Calculated properties

an NMR calculation (GIPAW in r²SCAN-L) run on Be5P4F10 (P-4m2), element: P finished: max. ³¹P CSA span Ω = 425 ppm